According to HSE, α-vanadium pentoxide (Pmmn, #59) has a calculated bandgap energy of 3.42 eV. When V2O5 (Pmmn) is measured, the band gap is 2.23 eV.
According to r²SCAN, Ti2BeAl4Si (P4/mmm) has a mean atomic volume of 14.6 Å³/atom.
According to r²SCAN, TaLiOS (R-3m, #166) has a density of 7.93 g cm⁻³, an E_compound − E_competing phases of 146 meV atom⁻¹ and an energy of cohesion of 5.70 eV atom⁻¹.
According to r²SCAN+rVV10, H₃O₇UP (P2₁/c, #14) has a heat of formation of -2.19 eV atom⁻¹.